DFT (r2SCAN) run on amorphous InGaZnO4 of low density (5.53 g/cm³), 17 O atoms (those within 4 Å of the defect) at an O vacancy holding two H (charge 0; as two H on metals; the missing O was bonded to 1 Ga and 2 Zn; nearest metals Zn at 1.7 Å, Ga at 2.2 Å, Zn at 2.6 Å, Zn at 3.3 Å and Ga at 3.7 Å) (remark: not checked against measurements; a learned potential made the glass; includes a lasting rearrangement of the glass) finished: average initial-state O 1s core-level binding energy shift relative to the same atoms in the defect-free structure = -0.08 eV
DFT (r2SCAN) run on amorphous mixed oxide of indium, gallium and zinc in the atomic proportions 1:3:2, 14 O atoms (those within 4 Å of the defect) at an O vacancy holding two H (charge 0; as two H on metals; the missing O was bonded to 2 Ga and 1 Zn; nearest metals Ga at 1.7 Å, Zn at 2.0 Å, Ga at 2.0 Å, Ga at 3.1 Å and In at 3.4 Å) (remark: not checked against measurements; a learned potential made the glass) finished: average initial-state O 1s core-level binding energy shift relative to the same atoms in the defect-free structure = 0.03 eV
DFT (r2SCAN) run on amorphous mixed oxide of indium, gallium and zinc in the atomic proportions 4:2:3, 12 O atoms (those within 4 Å of the defect) at an O vacancy (charge 0; the missing O was bonded to 1 In, 1 Ga and 2 Zn; nearest metals Ga at 1.7 Å, Zn at 1.9 Å, Zn at 2.0 Å, In at 2.9 Å and Ga at 3.2 Å) (remark: not checked against measurements; a learned potential made the glass) finished: average initial-state O 1s core-level binding energy shift relative to the same atoms in the defect-free structure = -0.01 eV
DFT (r2SCAN) run on amorphous mixed oxide of indium, gallium and zinc in the atomic proportions 3:1:2, 13 O atoms (those within 4 Å of the defect) at an O vacancy holding one H (charge +1; as H on metal; the missing O was bonded to 2 In and 2 Zn; nearest metals Zn at 1.9 Å, In at 2.1 Å, In at 2.9 Å, Zn at 3.1 Å and Ga at 3.1 Å) (remark: not checked against measurements; a learned potential made the glass; without the cell's charged background, about 0.2 eV higher per unit of positive charge) finished: average initial-state O 1s core-level binding energy shift relative to the same atoms in the defect-free structure = -0.04 eV
DFT (r2SCAN) run on amorphous In-Ga-Zn oxide (In:Ga:Zn = 1:3:6), 11 non-hydroxyl O atoms (those within 4 Å of the defect) at interstitial H (charge +1; as a hydroxyl; nearest metals Ga at 2.4 Å, Zn at 2.4 Å, Ga at 2.6 Å, In at 2.9 Å and Ga at 3.1 Å) (remark: not checked against measurements; a learned potential made the glass; without the cell's charged background, about 0.2 eV higher per unit of positive charge) finished: average initial-state O 1s core-level binding energy shift relative to the same atoms in the defect-free structure = 0.14 eV
DFT (r2SCAN) run on amorphous mixed oxide of indium, gallium and zinc in the atomic proportions 2:3:1, 12 non-hydroxyl O atoms (those within 4 Å of the defect) at interstitial H (charge +1; as a hydroxyl; nearest metals Ga at 2.4 Å, In at 2.4 Å, Zn at 2.5 Å, Ga at 2.6 Å and Ga at 2.9 Å) (remark: not checked against measurements; a learned potential made the glass; without the cell's charged background, about 0.2 eV higher per unit of positive charge) finished: average initial-state O 1s core-level binding energy shift relative to the same atoms in the defect-free structure = 0.16 eV
DFT (r2SCAN) run on amorphous mixed oxide of indium, gallium and zinc in the atomic proportions 4:1:1, 10 O atoms (those within 4 Å of the defect) at interstitial H (charge -1; as H on metal; nearest metals Zn at 1.7 Å, In at 2.3 Å, In at 2.4 Å, In at 2.5 Å and In at 3.0 Å) (remark: not checked against measurements; a learned potential made the glass; usually not the lowest form at this charge; includes a lasting rearrangement of the glass; without the cell's charged background, about 0.2 eV higher per unit of positive charge) finished: average initial-state O 1s core-level binding energy shift relative to the same atoms in the defect-free structure = 0.30 eV
DFT (r2SCAN) run on amorphous mixed oxide of indium, gallium and zinc in the atomic proportions 10:1:1, 11 O atoms (those within 4 Å of the defect) at an O vacancy (charge 0; the missing O was bonded to 3 In; nearest metals In at 1.3 Å, In at 1.9 Å, In at 2.5 Å, In at 3.6 Å and In at 3.6 Å) (remark: not checked against measurements; a learned potential made the glass; includes a lasting rearrangement of the glass) finished: average initial-state O 1s core-level binding energy shift relative to the same atoms in the defect-free structure = 0.08 eV
DFT (r2SCAN) run on amorphous mixed oxide of indium, gallium and zinc in the atomic proportions 1:4:1, 13 O atoms (those within 4 Å of the defect) at an O vacancy (charge 0; the missing O was bonded to 1 In and 2 Ga; nearest metals Ga at 1.3 Å, Ga at 1.7 Å, In at 2.5 Å, Ga at 3.1 Å and Ga at 3.4 Å) (remark: not checked against measurements; a learned potential made the glass) finished: average initial-state O 1s core-level binding energy shift relative to the same atoms in the defect-free structure = 0.01 eV
DFT (r2SCAN) run on amorphous mixed oxide of indium, gallium and zinc in the atomic proportions 2:1:1, 10 O atoms (those within 4 Å of the defect) at interstitial H (charge -1; as H on metal; nearest metals Zn at 1.6 Å, In at 2.1 Å, Ga at 2.7 Å, Zn at 2.8 Å and In at 3.2 Å) (remark: not checked against measurements; a learned potential made the glass; usually not the lowest form at this charge; without the cell's charged background, about 0.2 eV higher per unit of positive charge) finished: average initial-state O 1s core-level binding energy shift relative to the same atoms in the defect-free structure = -0.06 eV
DFT (r2SCAN) run on amorphous oxide of Ga and Zn in the atomic ratio 1:2, 84 O atoms, pristine, quenched model 2 (remark: not checked against measurements; a learned potential made the glass) finished: average initial-state O 1s binding energy shift of the 12 atoms bonded to 2 Ga and 1 Zn, relative to the average over all O atoms = 0.15 eV, average initial-state O 1s binding energy shift of the 9 atoms bonded to 2 Ga and 2 Zn, relative to the average over all O atoms = 0.49 eV, average initial-state O 1s binding energy shift of the 26 atoms bonded to 1 Ga and 2 Zn, relative to the average over all O atoms = -0.33 eV, average initial-state O 1s binding energy shift of the 22 atoms bonded to 1 Ga and 3 Zn, relative to the average over all O atoms = 0.14 eV, average initial-state chemical shift in O 1s binding energy for the 12 sites that are 4-fold coordinated by zinc, referenced to the mean over all oxygen sites = -0.08 eV